Calculated properties

DFT-r2SCAN gives Cs3RbLi2In2Cl12 [R3m] a formation enthalpy of -1.9 eV/atom.
SevenNet-l3i5 (machine-learned potential) predicts that BHInO9P2Rb [P-1, No. 2] has a formation enthalpy of -2.1 eV/atom.
PET-OMat-S (machine-learned potential) gives Fe2SiSn [P-6m2, No. 187] a formation enthalpy of -0.1 eV/atom.
DFT-PBEsol predicts that Al4N3P [P-43m, No. 215] has a formation enthalpy of -1.0 eV/atom.